MgSn3O4 [P4mm] by LDA -> V/N 16.8 Å³ per atom
B3 BeS by r²SCAN+rVV10 -> V/N 14.4 Å³ per atom
rhombohedral Ag1 Au1 Pb6 [No. 166] by PET-OMat-S (machine-learned potential) -> V/N 28.5 Å³ per atom
orthorhombic Cl1 Pb1 Sb1 Sn1 [No. 38] by rev-vdW-DF2 -> V/N 30.2 Å³ per atom